intermetallic Ru$_3$PdAl$_4$ (Pmmm), neutral palladium-on-aluminum antisite defect (PdAl) (next to 6 Al, 2 Pd and 6 Ru), 32-atom cell, from the pure elements
functional: PET-MAD-S 1.6 (machine-learned potential)
E$_f$: 2.7 eV

TaNbMo2C2 (P3m1), W substituting for Ta, 1 in 4
functional: r2SCAN
substitution energy: 1.1 eV